compound  system  functional  remark  result
ZnTe (F-43m) with N on 3.12% of the Te sites (5.6×10²⁰ cm⁻³)  periodic array of neutral dopants, at the undoped r2SCAN+rVV10 lattice, no spin-orbit coupling  TASK on r2SCAN geometries  not checked against measurements  distance of the Fermi level below the top of the valence band when as many holes are added to the undoped host's rigid bands 0.164 eV; g(EF) of the undoped host in the rigid-band model at equal hole concentration 5.1e+21 per eV per cm³
electron-induced dipolar dissociation of gaseous Cr(CO)₄(PF₃) into Cr(CO)₄⁺ and PF₃⁻  -  PBE0-D3(BJ)//ωB97X-D3(BJ)  not checked against measurements; a ground state's spin is unsure  reaction threshold energy from thermochemistry at 0 K 8.73 eV